Simulation summary

compound	symmetry	case	theory	remark	result
niobium disilicide	P6_222, hexagonal	Bi solute, chemical potentials bounded by the elemental phases or spontaneous vacancy formation, competing compounds not considered	PBEsol on r2SCAN geometries	the same calculation in r2SCAN missed its lab check	equilibrium activation energy Q for diffusion via Si vacancies in the Nb-rich limit, measured from its lowest-energy site 2.23 eV; Q (V_Si mechanism, equilibrium, Si-rich, from the most stable site) 3.22 eV
otherwise H-terminated Si(110)	-	gain peak (mostly the symmetric C-H stretch of CH3 bonded to Si) in the infrared difference spectrum (after less before, reacting groups only, field normal to the surface, 20 cm-1 line width) of the step Ga(CH3)3(g) → Ga(CH3)2* + CH3* (at two bonded surface atoms (bare Si and bare Si)), computational cell 1.3 nm² in area	r2SCAN+rVV10	not checked against measurements; the product may have lower forms	increase in IIR per cell, reported as one line of the same peak amplitude 9.9 km/mol
cubic BN (F-43m) with Zn on 3.12% of the B sites (2.7×10²¹ cm⁻³)	-	periodic array of neutral dopants, at the undoped r2SCAN lattice, no spin-orbit coupling	r2SCAN meta-GGA	not checked against measurements; its carriers are neither clearly free nor bound	CBM energy of the doped crystal relative to the pristine CBM, after alignment at the host cores 0.112 eV; fraction of spectral weight preserved at the conduction band edge 96 %; CBM weight on Zn 4.5 %; CB edge exchange splitting (minority spin minus majority spin) 0.011 eV
amorphous Si2N2O with NH2 (1.7 nm⁻²), OH (3.4 nm⁻²) and NH (3.4 nm⁻²), after adsorption of HF at 5.1 nm⁻²	-	periodic surface cell, 1.18 nm² in area	r2SCAN+rVV10	a rebuilt layer, which a real surface needn't reach; one patch of a glass that a learned potential made; the starting surface has a lower form	pre-modification mean Bader charge, lifted surface Si bonded to 1 added F 3.19 e; mean Bader charge on the modified surface, lifted Si bonded to 1 added F 3.30 e; average pre-modification Si–N bond distance over the unbroken backbonds of lifted surface Si coordinated to 1 added F 1.766 Å; d_avg of uncleaved silicon–nitrogen back bonds once the surface is modified (lifted surface Si carrying 1 added F) 1.720 Å
hydroxylated anatase TiO2(001), with 4.7 terminal OH per nm²	-	surface O atom (bonded to 2 Ti, and to Ti of the adsorbate; 1.0 Å below the adsorbate-free surface's top heavy atom) beside the adsorbed product of the step O-H* + TiCl4 → O-TiCl3* + HCl, coverage 0.78 per nm²	r2SCAN on r2SCAN+rVV10 geometries	the real surface's full reconstruction is left out; the product may have lower forms	Bader atomic charge q(O) in the electronic ground state -1.17 e; final-state Bader charge of O, including the core-hole charge -0.76 e
InGaZnO4 (amorphous, surface OH: 6.9 nm⁻²)	-	band of the bend of OH bonded to Ga and In (the highest in wavenumber of 4 such; one mode per cell) at the reacting site after the step O-H* + O-WF5* → (O)2WF4* + HF (earlier: WF6 binds at O-H and loses F as HF), computational cell 1.2 nm² in area	DFT (PBEsol)	not checked against measurements; one small patch, and a learned potential made the glass; the product may have lower forms; rough, from few k-points	in-plane IR intensity per cell (x + y) 120 km/mol
cubic scandium sesquioxide	-	defect pair of a missing O atom and Mg replacing Sc, charge state +1, at the Sc site coordinated by 6 O at 2.08–2.16 Å	r2SCAN meta-GGA	-	q_Bader(O) averaged over 2 atoms 2.0 Å from the defect center -1.44 e; net Bader charge of one oxygen atom located 2.4 Å from the centre of the defect -1.42 e; net Bader charge of one oxygen atom located 2.6 Å from the centre of the defect -1.41 e; q_Bader(Sc) averaged over 2 atoms 2.8 Å from the defect center 2.03 e; net Bader charge of one oxygen atom located 3.0 Å from the centre of the defect -1.41 e; net Bader charge of one oxygen atom located 3.1 Å from the centre of the defect -1.40 e
α-cristobalite SiO2(101) (4.9 single Si–OH per nm²) modified with HF at 0.6 nm⁻²	-	recoil ejection of F from the surface, 8.628 eV primary knock-on atom F, 1.62 Å deeper than the outermost atom, 1 F–Si bond to the slab, directed along the normal toward vacuum, 1.63 nm² cell, 0 K, one simulation	r2SCAN molecular dynamics	-	vertical rise Δz of F at 63.34 fs 3.52 Å; vertical rise Δz of F at 76.84 fs 4.01 Å; vertical rise Δz of F at 91.84 fs 4.52 Å; vertical rise Δz of F at 106.84 fs 5.01 Å; vertical rise Δz of F at 123.34 fs 5.53 Å